## InAl₃As₄ (P-43m, No. 215), Hf_In defect, alloy with an ordered atomic arrangement
r²SCAN results
distance from the Hf atom to its nearest neighbour, As (charge 0): 2.59 Å
displacement of the Hf atom from the lattice site (charge 0): 0.01 Å